First-principles data

compound & case & theory & remark & result & experiment \\
\hline
tetragonal AlInAs$_2$(112) [zincblende (110)]/half-Heusler LiZnN(110) junction & - & r2SCAN+rVV10 & - & work of separation 1.09 J/m²; shortest distance across 1.87 Å; interface dipole 1.30 eV & - \\
rhombohedral BaTiO$_3$(11-20)/tetragonal AgGaS$_2$(101) heterostructure & - & r2SCAN+rVV10 with HSE06 band edges & - & valence offset (film less substrate) -1.60 eV; conduction offset (film less substrate) -0.20 eV & - \\
amorphous La0.9Lu0.1O1.5 on GaN & - & r2SCAN with hybrid band edges & a learned potential made the glass; this method failed a lab check: barrier for electrons & electron barrier 1.829 eV & - \\
NiGe on 4H-SiC(000-1) & - & r2SCAN with HSE06 band edges & this method failed its lab check & electron barrier 1.27 eV; hole barrier 1.87 eV & - \\
amorphous Al$_{0.7}$Y$_{0.3}$O$_{1.5}$/GaN interface & - & r2SCAN with hybrid band edges & a learned potential made the glass & hole barrier 1.381 eV & - \\
HfO$_2$(010) [Pbca]/tetragonal AgTcO$_4$(001) heterostructure & - & r2SCAN+rVV10 with HSE06 band edges & - & valence offset (film less substrate) -0.45 eV; conduction offset (film less substrate) 3.04 eV & - \\
cubic SrTiO$_3$(100)/tetragonal Sr$_2$ZnN$_2$(001) junction & - & r2SCAN+rVV10 & - & work of separation 3.28 J/m²; shortest distance across 2.05 Å; interface dipole 3.80 eV & - \\
MoTeSe/WSe$_2$ heterobilayer & - & HSE06 with r2SCAN's spin-orbit shift & - & computed lower sheet's gap 1.720 eV; computed upper sheet's gap 1.592 eV & - \\
GaSb$_{0.125}$As$_{0.875}$/AlAs interface, pseudomorphic on GaAs(001) & - & HSE06+SOC & - & electron barrier from the first layer into the second 0.112 eV; hole barrier from the first layer into the second 0.802 eV; computed first layer's gap 1.057 eV; computed second layer's gap 1.971 eV & - \\
amorphous Zr0.8P0.2O1.28N0.55 on GaN & - & DFT (r2SCAN) & a learned potential made the glass & insulator density 4.805 g/cm³; insulator's optical permittivity 4.807 & - \\
GaSb/ZnTe interface, pseudomorphic on InP$_{0.5625}$Sb$_{0.4375}$(110) & - & HSE06+SOC & this method failed a lab check: barrier for electrons & electron barrier from the first layer into the second 0.629 eV & the interface of GaSb with ZnTe: conduction band offset 1.25 eV (ZnTe's edge is the higher, (110) face, crystalline ZnTe on GaSb(110), photoemission) \\
TiN(001)/zinc blende-structured BN(110) interface & - & r2SCAN+rVV10 & this method failed its lab check & work of separation 0.76 J/m²; work of adhesion (at most twice the metal's surface energy) 0.76 J/m²; contact angle 125 degrees & - \\
WGe2 on 3C-SiC(001) & - & DFT (r2SCAN) & - & interface energy 2.12 J/m² & - \\
Ga in place of Ge at the interface of NiGe(010) on Ge(001) & 0.78×10¹⁴ per cm² & DFT (r2SCAN) & an idealized interface; this method failed its lab check & segregation energy (from the interior of Ge) -0.49 eV; segregation energy (from the interior of NiGe) -0.10 eV & - \\
zircon-type YVO$_4$(100)/cubic PbS(111) junction & - & r2SCAN+rVV10 & - & work of separation 0.25 J/m²; shortest distance across 2.80 Å; interface dipole 0.41 eV & - \\
WSe$_2$/Cu$_2$WS$_4$ heterobilayer & - & r2SCAN+rVV10 with HSE06 band edges & - & electron barrier from the lower sheet into the upper 0.315 eV & - \\
Fm-3m Rh(111) on Fm-3m ZrO2(111) & - & r2SCAN+rVV10 & this method failed a lab check: work of separation & work of separation 1.51 J/m² & - \\
hexagonal Zr(10-10)/perovskite YCrO$_3$(110) junction & - & r2SCAN+rVV10 & this method failed a lab check: work of separation & work of separation 3.38 J/m² & - \\
amorphous P0.7Ta0.3O2.5 on GaN & - & dielectric-dependent PBE0 & a learned potential made the glass & computed insulator gap 6.700 eV & - \\
Sr$_{0.5}$Ca$_{0.5}$Zr$_{0.5}$Ti$_{0.5}$O$_3$/CaZrO$_3$ interface, pseudomorphic on Sr$_{0.5}$Ca$_{0.5}$Zr$_{0.5}$Ti$_{0.5}$O$_3$(001) & - & a dielectric-dependent hybrid+SOC & - & hole barrier from the first layer into the second 0.252 eV; computed first layer's gap 4.692 eV; computed second layer's gap 6.200 eV & - \\
crystalline Ti$_3$ScN$_4$ gate electrode on amorphous HfSiO$_4$ & - & DFT (r2SCAN) & a learned potential made the glass & work function of the parted electrode 2.351 eV; unrelaxed work of separation 1.086 J/m² & - \\
crystalline Ni$_3$Re gate electrode on amorphous ZrO$_2$, with 7 O/nm² at the interface & - & DFT (r2SCAN) & a learned potential made the glass; this method failed its lab check & effective work function 5.148 eV & - \\
GaAs(110) contacted by Rh & - & r2SCAN with HSE06 band edges & this method failed a lab check: a barrier's change between two contacts on one III–V crystal; this method failed a lab check: a barrier's change between two nitrides or other such compounds on Si or Ge & electron barrier 0.80 eV; hole barrier 0.43 eV & Rh on GaAs: Schottky barrier for electrons 0.89 eV (film, 1e+16 carriers per cm³, MOCVD-grown GaAs, metal deposited in UHV, I-V) \\
I4/mmm Sr2TiO4(001) on P-4m2 InGaP2(100) [zincblende (110)] & - & r2SCAN+rVV10 & - & work of separation 0.82 J/m²; shortest distance across 2.15 Å; interface dipole -2.45 eV & - \\